DFT results

formula, case, method, remark, result
clean (1-102) face of α-phase Al2O3, "etch step HF(g) → F (on 1 Al) + H (on 1 O) (HF splitting its H-F bond, starting over Al and O), 1.22 nm² supercell", r2SCAN+rVV10, not checked against measurements, energy change on forming the product from the separated reactants -2.26 eV
melt-quenched amorphous InGaZnO4 (quench rate 3 K/ps), "In atom (bonded to 7 O; to 6 O without the defect; 2.84 Å from the defect) at interstitial H (charge -1; as a hydroxyl; nearest metals Ga at 2.4 Å, Zn at 2.5 Å, Zn at 2.6 Å, In at 2.7 Å and In at 2.8 Å)", r2SCAN, "such values missed their lab check, which had only other elements; a learned potential made the glass; metals trap two of the electrons, and in HSE06 such forms are almost never as stable as charge +1; includes a lasting rearrangement of the glass", QCC C_Q for In-115 186 MHz; quadrupolar asymmetry 0.27
amorphous oxide of In and Ga in the atomic ratio 1:2, "Ga atom (bonded to 4 O; 3.37 Å from the defect) at an O vacancy (charge 0; the missing O was bonded to 2 In and 2 Ga; nearest metals Ga at 1.5 Å, In at 1.9 Å, In at 2.3 Å, Ga at 2.5 Å and Ga at 3.4 Å)", r2SCAN, not checked against measurements; a learned potential made the glass; with the core hole its sign may differ, "Ga 1s binding energy shift in the initial-state approximation, relative to the Ga mean in the pristine film -0.47 eV; change in the atom's initial-state Ga 1s binding energy on introducing the defect -0.04 eV"
wurtzite AlN co-doped with Mg (16.7% of cation sites) and Hf (16.7% of cation sites), "(0001) film, -2% biaxial strain, one Al32Mg8Hf8N48 SQS", LDA, not checked against measurements, "static k value perpendicular to the c-axis at fixed strain 9.17; low-frequency dielectric constant for E ∥ c, clamped cell 11.55"
Sc adatom on a free-standing 1H-MoSe2 monolayer containing a single top-layer Se vacancy, -, r2SCAN+rVV10, not checked against measurements, "penetration barrier from above, relative to the landing site 3.83 eV; bottom-to-top penetration barrier (Eb) from the as-landed adsorbed state 1.27 eV"
Al2O3-covered Al0.25Ga0.75N(0001), O atom (bonded to 3 Al at 1.82 to 1.95 Å; 5.2 Å from the defect's centre; 3.3 Å into the amorphous Al2O3 from the interface at the Ga face (0001) of Al0.25Ga0.75N) at an O vacancy (charge +2; 4.8 Å into the amorphous Al2O3 from the interface at the Ga face (0001) of Al0.25Ga0.75N) in a stack, r2SCAN ΔSCF on HSE06 geometries, atoms' shifts narrowly missed their lab check; one small model of the interface; the glass has partly ordered; includes a wider rearrangement of the stack, EB − ⟨EB⟩ for O 1s (average taken inside the amorphous Al2O3 without the defect) 0.91 eV
SiHCl3(a) → SiHCl2(a) + Cl(a) on the Mo(110) facet, -, harmonic transition-state theory on RPBE//rev-vdW-DF2, "the path may rise further; it probably has a faster way to split; only an estimate, as no saddle converged; further bonds break past the saddle", "log10(k_rev/s⁻¹) at 300 °C, per site at unit coverages -11.4; base-10 logarithm of the reactive sticking coefficient at 300 °C -8.5"
"P42/nmc Hf0.5Zr0.5O2 containing 12.5 cation% Al, 6.25 cation% Si and compensating vacancies on 3.12% of O sites", "stress-free, Hf13Zr13Al4Si2O62 SQS supercell, one configuration", HSE06, "not checked against measurements; the tetragonal cell is distorted, and is tetragonal only on average", calculated energy band gap (counting any defect levels) 5.76 eV
amorphous phase of In-Ga-Zn-O with 5:1:6 cation stoichiometry, "O atom (neighbours Ga at 1.80 Å (which has 3 O), Zn at 2.08 Å (5 O), Zn at 2.13 Å (4 O); 2.07 Å from the defect) at an O vacancy (charge +1; the missing O was bonded to 1 In, 1 Ga and 2 Zn; nearest metals Ga at 1.6 Å, In at 2.1 Å, Zn at 2.2 Å, Zn at 2.9 Å and Zn at 2.9 Å)", HSE06 on r2SCAN geometries, a learned potential made the glass; it may ionize in a larger cell; this form is never the stable one in HSE06, integrated s spin density within the atom's PAW sphere 0.005 electrons; p spin population ρp inside the atom's PAW sphere 0.083 electrons
amorphous oxide of Ga and Zn in the atomic ratio 5:1, "Ga atom (neighbours O at 1.84, 1.84, 1.86 and 1.88 Å; nearest metal Ga at 3.01 Å; 4.28 Å from the defect) at interstitial H (charge 0; as H on metal; nearest metals Zn at 1.8 Å, Zn at 2.3 Å, Ga at 2.5 Å, Ga at 2.9 Å and Ga at 3.1 Å)", r2SCAN, a learned potential made the glass; this form is never the stable one in HSE06, integrated s spin density within the atom's PAW sphere 0.002 electrons; p spin population ρp inside the atom's PAW sphere 0.004 electrons; d spin density integrated over the atom's PAW sphere 0.001 electrons
CN substituting for S in freestanding monolayer 2H-WS2, -, HSE06, such values missed their lab check, E(+/0) - E_VBM 0.76 eV; E_CBM - E(+/0) 1.60 eV; absolute (+1/0) transition level (vacuum level = 0) -5.36 eV; E(0/-) - E_VBM 1.90 eV; E_CBM - E(0/-) 0.46 eV; absolute (0/-1) transition level (vacuum level = 0) -4.21 eV
third saddle point along the reaction path for Y–O bond rupture by H3PO4 in water-solvated Y(OH)F(H2O)-OY(OH)2(H2O) (cluster model for Y2O3), "3 further explicit waters, etchant at 1 mol/L, a path on which the metal first binds the new group; at this point: H transfer", B3LYP-D4/C-PCM, -, distance between the central Y and the leaving O 2.487 angstrom; imaginary frequency magnitude 855 1/cm
"layered hexagonal phase of GaN with a scandium cation fraction of 41.7%, constrained to stay flat", "pinned to the wurtzite polymorph's (0001) surface mesh, biaxial in-plane strain of +1%, cation disorder from a single Ga28Sc20N48 SQS", r2SCAN+rVV10, -, "cell volume divided by the number of cation sites 23.11 Å^3; lattice parameter ratio c/a 1.399; in-plane film stress, averaged over the two in-plane directions (tensile > 0) -15.0 GPa"
Ba-substituted perovskite SrTiO3 (1 Ba on Sr sites per 4 formula units), "(111) film clamped to the lattice of SrRuO3, space group Pm, pseudocubic axes a ≤ b ≤ c", r2SCAN+rVV10, "not checked against measurements; functionals disagree on how polar it is; for one orientation of the dopants; the cell is polar, so this may be a frozen ferroelectric's response; omits the quantum motion that keeps real SrTiO3 non-polar; includes local shifts around the defects", ionic polarization calculated from formal charges 13.2 μC/cm²
amorphous In2O3 with one added water molecule (intact or forming two hydroxyl groups), "at a site beside a void where it rests at charge 0 as two hydroxyls, with O bonded to In at 2.20 Å, In at 2.23 Å, and O bonded to In at 2.20 Å, In at 2.35 Å, In at 2.42 Å", HSE06 (relaxed in HSE06), "a learned potential made the glass; not checked against measurements, and a related check on crystals missed; one site in one model", energy change on splitting the molecule into two hydroxyl groups -0.60 eV
bare β-Si3N4(0001), "band of the antisymmetric C-H stretch of CH3 bonded to N (the higher in wavenumber of 2 such; 4 modes per cell) at the reacting site after the step Hf(NEtMe)4 → Hf(NEtMe)3* + NEtMe*, 1.5 nm² cell", rev-vdW-DF2, not checked against measurements; the product may have lower forms, IIR per cell (E ⊥ surface) 4.6 km/mol
amorphous oxide of In and Zn in the atomic ratio 2:1, "O atom (bonded to 3 In and 1 Zn; 3.93 Å from the defect) at an O vacancy (charge +2; the missing O was bonded to 1 In and 3 Zn; nearest metals Zn at 2.0 Å, Zn at 2.0 Å, Zn at 2.3 Å, In at 2.7 Å and In at 3.3 Å)", HSE06 on r2SCAN geometries, such values missed their lab check; a learned potential made the glass, C_Q(¹⁷O) -3.03 MHz
W substituting for Si at the (112)[1-10] symmetric tilt grain boundary in C11b WSi2, "substituting for Si on the boundary plane, one antisite atom per 0.82 nm²", r2SCAN, not checked against measurements; the antisite atom relaxes over 1 Å off that site, "segregation energy E_seg (zero: solute substituting in bulk WSi2, negative: bound) -2.77 eV"
dissociative electron attachment to gas-phase As(O)H yielding O⁻ and AsH, -, ωB97M-V//ωB97X-D3(BJ), not checked against measurements, thermochemical threshold at 0 K 3.09 eV
C6H6 adlayer on the Si-terminated (10-11) surface of hexagonal MoSi2, 1.78 nm² surface supercell, rev-vdW-DF2, -, work function at a coverage of 2.2 per nm² 4.70 eV; average Bader charge per adsorbate at a coverage of 2.2 nm⁻² -0.01 e; work function at a coverage of 2.8 per nm² 4.68 eV; average Bader charge per adsorbate at a coverage of 2.8 nm⁻² -0.02 e; work function at a coverage of 3.4 per nm² 4.61 eV; average Bader charge per adsorbate at a coverage of 3.4 nm⁻² -0.02 e
amorphous In-Ga-Zn oxide (In:Ga:Zn = 10:1:1), "In atom (bonded to 6 O; to 5 O without the defect; 2.97 Å from the defect) at interstitial H (charge -1; as a hydroxyl; nearest metals Ga at 2.4 Å, In at 2.8 Å, In at 3.0 Å, In at 3.1 Å and In at 3.1 Å)", r2SCAN, "such values missed their lab check, which had only other elements; a learned potential made the glass; metals trap two of the electrons, and in HSE06 such forms are almost never as stable as charge +1; includes a lasting rearrangement of the glass", QCC C_Q for In-115 171 MHz; quadrupolar asymmetry 0.68
gas-phase dissociative electron attachment e⁻ + SiCl(NMe2)3 → Si(NMe2)3⁻ + Cl, -, PBE0-D3(BJ)//ωB97X-D3(BJ), not checked against measurements, thermochemical threshold at 0 K 4.09 eV
clean (-111) facet of m-ZrO2, "etch step *Zr + *OH + HBr(g) → *Zr-Br + H2O(g) (HBr turning OH into H2O; once the site has reacted with 1 HBr), surface unit cell of 1.33 nm²", r2SCAN+rVV10, -, new Zr–Br bond length in the product 2.73 angstrom
bond cleavage in MoO2(NH2)* yielding MoO(NH2)* and O* on the Mo/N-terminated (001) facet of β-phase Mo2N, -, harmonic transition-state theory on r2SCAN+rVV10//rev-vdW-DF2, the same calculation in rev-vdW-DF2 missed its lab check on barriers, "log10 of the forward rate constant in s⁻¹ at 200 °C 3.1; log10 of the forward rate constant in s⁻¹ at 300 °C 4.8; log10 of the forward rate constant in s⁻¹ at 400 °C 6.1; log10(k_rev/s⁻¹) at 300 °C, per site at unit coverages 7.3"